Calculations on Ba3Ti2SnO9 (space group Cmmm) (-2% biaxial strain in the (001) plane) with PBE yield a lattice constant a of 5.654 Å, a lattice constant b of 16.96 Å, a lattice constant c of 4.158 Å, a density of 6.415 g/cm³, a mean distance to the nearest neighbour of 2.152 Å and a shortest distance from O to its first shell of neighbours of 1.948 Å.
Calculations on InCaNH2 (space group No. 187) with rev-vdW-DF2 yield a lattice constant a of 3.540 Å, a lattice constant c of 9.292 Å, a density of 2.815 g/cm³ and a mean distance to the nearest neighbour of 2.202 Å.
With HSE06, we obtain for Al3B3N5P (space group No. 156) a theoretical band gap of 0.64 eV.
With PBE+D3(BJ), we obtain for ordered MoSe1.5Te0.5 (space group No. 156) (-1.5% uniaxial strain along [0001]) (remark: doubtful) a mean electronic relative permittivity of 16.09 and a long-wavelength refractive index (mean over directions) of 4.011.